Q: What does PBEsol give for the (010) surface plane of Ni-Ag-Cu compound NiAgCu₂ (P2₁/m, no. 11) (4.0 Å thick film)?
A: The surface energy σ is 1.71 J m-2.

Task: estimate the rev-vdW-DF2 result for the neutral vanadium self-interstitial in WVS₄ (tungsten vanadium sulfide) (P6̄m2, no. 187) (24 atoms per supercell) (remark: doubtful: the cells may differ in a second way, such as a distortion that only some of them made, so their differences needn't come from the stated change).
Answer: density of states N(E) averaged over approximately EF ± 0.4 eV 0.359 states/eV per atom

Q: What does PBE+U give for the (001) surface plane of hübnerite (WMnO₄) (5.0 Å thick film)?
A: The CBM depth below vacuum is 3.60 eV.

Task: estimate the PBE result for TiCrV2O8 (C2/m).
Answer: E_f -2.41 eV/atom